Simulation summary

[r2SCAN meta-GGA] SnSi₁₅ in P3m1, neutral Si vacancy (V_Si) (site 8 of 15), cell size N_atoms = 64: near-Fermi-level density of states (DOS, window half-width ≈ 0.4 eV) = 0.088 states/eV per atom
[DFT (PBEsol)] NiCu₂Al in I4̄m2, (100) surface plane, 5.4 Å slab (remark: doubtful): near-Fermi-level density of states (DOS, window half-width ≈ 0.2 eV) = 0.509 states/eV per atom
[DFT (PBEsol)] Hf₃MnIr₂ in P4/mmm, (110) surface plane, 4.6 Å slab: E_surf = 1.98 J/m2
[r2SCAN+D3(BJ)] RbPS₃ in Immm, (110) surface plane, 10.7 Å slab: E_surf = 0.17 J/m2
[HSE06 hybrid DFT] Mg2TiAu3 in P4/mmm, (110) surface, 8.9 Å film: magnetic moment per atom = 0.24 μB per atom
[r2SCAN meta-GGA] Sc₁₄Hf₁₄Ir₁₉Pd₂ in P1̄, middle dopant pair: d_min(Pd–Pd) = 4.396 Å
[DFT (PBEsol)] sodium metathioborate in R3̄c, Na-site Pb (Pb_Na), dopant: Pb, 16.7%: total spin magnetic moment of the cell = 0.999 μB, max. atomic spin moment ms = 0.084 μB
[HSE12] ZrPd₅Ag₂ in I4/mmm, (100) surface plane, 8.1 Å slab: calculated energy band gap = 0.00 eV
[DFT (PBEsol)] YNi₂Al₂ in I4/mmm, (100) surface plane, 6.0 Å slab: calculated energy band gap = 0.00 eV
[HSE06 hybrid DFT] La2Rh2In3 in C2/m, (100) surface, 14.1 Å film: vacuum work function = 3.30 eV
[optB88-vdW] HfTiGe in P4/nmm: near-Fermi-level density of states (DOS, window half-width ≈ 0.4 eV) = 0.788 states/eV per atom
[rVV10] Co₅InAl₄ in P4/mmm, (110) surface plane, 8.0 Å slab: vacuum work function = 4.92 eV
[r2SCAN+rVV10] CoAu₃Cu₂Sn₆ in C2/m, (100) surface plane, 19.4 Å slab: E_surf = 1.13 J/m2
[r2SCAN meta-GGA] MoIr in P4/mmm, (101) surface, 8.9 Å film: calculated energy band gap = 0.00 eV; vs observed: bulk MoIr (Pmma): band gap = 0 eV (a metal, no gap)
[r2SCAN meta-GGA] CaFeNiAs₂ in I4̄m2, (100) surface plane, 4.0 Å slab (remark: not the ground state): E_surf = 0.81 J/m2
[SevenNet-l3i5 (machine-learned potential)] RhCo₃Ni₂ in P3m1 (remark: without LO-TO splitting): highest phonon wavenumber at q = 0 (without LO–TO splitting) = 315 1/cm
[DFT-LDA] MnNiSTe in R3m: near-Fermi-level density of states (DOS, window half-width ≈ 0.4 eV) = 0.597 states/eV per atom, spin polarization near the Fermi level = 29.67 %, max. atomic spin moment ms = 3.469 μB
[MACE-MPA-0 (machine-learned potential)] HfV₂Mo₃Si₃ in Amm2: formation energy from the elements = -0.50 eV per atom
[HISS] Gd2Te3 in Pnma, (100) surface, 11.9 Å film: ionization energy = 6.52 eV
[AM05] CaAsSe3 in P1, S substituting for As (site 1 of 2), 1 in 6 (remark: doubtful: the moment doesn't fit the electron count, so bands are partly filled on this k-mesh): total spin magnetic moment of the cell = 0.584 μB, max. atomic spin moment ms = 0.112 μB
[r2SCAN meta-GGA] CuSbS in Pnma, (010) surface, 7.9 Å film: vacuum work function = 4.93 eV
[r2SCAN meta-GGA] In₃NP₂ in Cm, neutral N vacancy (V_N) (site 1 of 2), cell size N_atoms = 36: average outward displacement of the defect's nearest neighbors = 0.013 Å, greatest distance moved by any host atom = 0.407 Å
[WC] BaPdGa, (110) film, about 10 Å thick (on the ordered crystal's own axes): near-Fermi-level density of states (DOS, window half-width ≈ 0.2 eV) = 0.625 states/eV per atom
[r2SCAN meta-GGA] MnPtCuAl, (110) slab, approximately 11 Å thick, with Cd on the outermost Al sites: magnetic moment per atom = 1.06 μB per atom